r²SCAN+rVV10 gives trimethylindium adsorbed on clean GaP(110) (molecular adsorbate, areal density 0.80 nm⁻²) (remark: partly dissociated, with a bond stretched by over 18%; at best metastable, as a reacted form is lower in r2SCAN+rVV10) a length of the shortest adsorbate-to-surface In-P bond of 2.63 Å, a length of the shortest adsorbate-to-surface C-Ga bond of 2.02 Å and a largest adsorption-induced change in In-C bond length of 0.561 Å.